Calculated properties

Task: estimate the transition-state theory on r2SCAN+rVV10 result for the reaction HfCp(OMe)3 → C8H13HfO3* + H* (by C-H scission; HfCp(OMe)3 = (cyclopentadienyl)trimethoxohafnium) at a full inhibitor layer of aniline (bound by aniline → C6H6N* + ½ H2; 2.7 per nm²), less one molecule per cell, on W(110) (clean surface) (1.48 nm² supercell, gas pressure 10 Pa) (remark: not checked against measurements; from a constrained structure, not a true saddle; other bonds change too; with estimated vibrations).
Answer: log10 of the site-normalized net reaction rate in s⁻¹ at 150 °C, with competing channels neglected 4.1, log10 of the site-normalized net reaction rate in s⁻¹ at 250 °C, with competing channels neglected 4.1 and log10 of the site-normalized net reaction rate in s⁻¹ at 350 °C, with competing channels neglected 4.0

Task: estimate the optB88-vdW//r2SCAN+rVV10 result for the reaction [C6H6N]* + ZrCl4 → Cl* + [C6H6N]ZrCl3 at a full inhibitor layer of aniline (bound by aniline → C6H6N* + ½ H2; 4.5 per nm²), less one molecule per cell, on TiN (100), bare (A = 1.78 nm² per cell) (remark: not checked against measurements; in the adsorbed product the ligand only bridges to the surface; its electronic state is in doubt).
Answer: ΔEr for forming the adsorbed products from the non-interacting reactants -1.18 eV